compound & space group & case & method & energy of substitution [eV] \\
\hline
Ti3SiO8 & Cm, #8 & vanadium incorporated on the Ti sublattice (5-fold site), on 1 of 9 sublattice sites & DFT-HSE06 & 1.66 \\
LiLa2AuO2Te2 & P-4m2, #115 & F incorporated on the O sublattice (F_{O}) (site 2 of 2), on 1 of 8 sublattice sites & DFT-r2SCAN & 0.62 \\